{"compound": "AuCu3-type LaPd3", "method": "r²SCAN", "shear modulus [GPa]": 46.9, "Young's modulus [GPa]": 124, "Poisson ratio": 0.33, "density [g/cm³]": 10.3, "hydrostatic bulk modulus [GPa]": 119, "universal anisotropy index": 0.02}
{"compound": "MgPtSn", "space_group": "F-43m", "method": "r²SCAN", "shear modulus [GPa]": 36.4, "Young's modulus [GPa]": 97.7, "Poisson ratio": 0.34, "density [g/cm³]": 8.99, "hydrostatic bulk modulus [GPa]": 103, "universal anisotropy index": 0.01}
{"compound": "C14H8N2O2", "space_group": "P21/c", "method": "r2SCAN+rVV10", "shear modulus [GPa]": 6.1, "Young's modulus [GPa]": 15.7, "Poisson ratio": 0.29, "density [g/cm³]": 1.55, "hydrostatic bulk modulus [GPa]": 12.3, "universal anisotropy index": 3.5}
{"compound": "GaInMg2Sr", "space_group": "I4mm", "method": "r²SCAN", "shear modulus [GPa]": 25.0, "Young's modulus [GPa]": 62.5, "Poisson ratio": 0.25, "density [g/cm³]": 4.09, "hydrostatic bulk modulus [GPa]": 41.4, "universal anisotropy index": 0.31}
{"compound": "Ge2LaNi3", "space_group": "P63/mmc", "method": "r²SCAN", "shear modulus [GPa]": 39.4, "Young's modulus [GPa]": 107, "Poisson ratio": 0.36, "density [g/cm³]": 7.88, "hydrostatic bulk modulus [GPa]": 124, "universal anisotropy index": 1.1}
{"compound": "alpha-AlCl4Cu", "method": "r²SCAN", "shear modulus [GPa]": 7.9, "Young's modulus [GPa]": 20.1, "Poisson ratio": 0.28, "density [g/cm³]": 2.61, "hydrostatic bulk modulus [GPa]": 13.7, "universal anisotropy index": 1.4}
{"compound": "As4Sn2Sr3", "space_group": "P21/c", "method": "r2SCAN+rVV10", "shear modulus [GPa]": 28.7, "Young's modulus [GPa]": 70.9, "Poisson ratio": 0.23, "density [g/cm³]": 5.01, "hydrostatic bulk modulus [GPa]": 44.4, "universal anisotropy index": 0.52}
{"compound": "C8H5KO4", "space_group": "Pca21", "method": "r2SCAN+rVV10", "shear modulus [GPa]": 6.3, "Young's modulus [GPa]": 16.6, "Poisson ratio": 0.32, "density [g/cm³]": 1.73, "hydrostatic bulk modulus [GPa]": 15.3, "universal anisotropy index": 0.84}
{"compound": "InS5ScSr2", "space_group": "Cmc21", "method": "r²SCAN", "shear modulus [GPa]": 27.3, "Young's modulus [GPa]": 68.3, "Poisson ratio": 0.25, "density [g/cm³]": 3.85, "hydrostatic bulk modulus [GPa]": 45.0, "universal anisotropy index": 0.48}
{"compound": "Mg3Rh4Sb", "space_group": "R-3m", "method": "r²SCAN", "shear modulus [GPa]": 84.3, "Young's modulus [GPa]": 212, "Poisson ratio": 0.26, "density [g/cm³]": 8.32, "hydrostatic bulk modulus [GPa]": 147, "universal anisotropy index": 0.07}
{"compound": "IrNiO4", "space_group": "I41md", "method": "r2SCAN+U", "shear modulus [GPa]": 89.5, "Young's modulus [GPa]": 234, "Poisson ratio": 0.31, "density [g/cm³]": 8.63, "hydrostatic bulk modulus [GPa]": 200, "universal anisotropy index": 2.4}
{"compound": "MoTa2V3", "space_group": "R-3m", "method": "r²SCAN", "shear modulus [GPa]": 87.9, "Young's modulus [GPa]": 233, "Poisson ratio": 0.33, "density [g/cm³]": 11, "hydrostatic bulk modulus [GPa]": 223, "universal anisotropy index": 0.02}
{"compound": "Ir2TiV5", "space_group": "P-4m2", "method": "r²SCAN", "shear modulus [GPa]": 121, "Young's modulus [GPa]": 311, "Poisson ratio": 0.29, "density [g/cm³]": 10.4, "hydrostatic bulk modulus [GPa]": 242, "universal anisotropy index": 0.23}
{"compound": "CaNiPt", "space_group": "Imma", "method": "r²SCAN", "shear modulus [GPa]": 55.7, "Young's modulus [GPa]": 146, "Poisson ratio": 0.31, "density [g/cm³]": 9.69, "hydrostatic bulk modulus [GPa]": 126, "universal anisotropy index": 0.20}
{"compound": "CoIrLaSi2", "space_group": "I-4m2", "method": "r²SCAN", "shear modulus [GPa]": 94.2, "Young's modulus [GPa]": 230, "Poisson ratio": 0.22, "density [g/cm³]": 8.76, "hydrostatic bulk modulus [GPa]": 132, "universal anisotropy index": 0.60}
{"compound": "Ba2F2Te", "space_group": "I4/mmm", "method": "r2SCAN+rVV10", "shear modulus [GPa]": 22.5, "Young's modulus [GPa]": 57.8, "Poisson ratio": 0.28, "density [g/cm³]": 5.54, "hydrostatic bulk modulus [GPa]": 44.5, "universal anisotropy index": 0.25}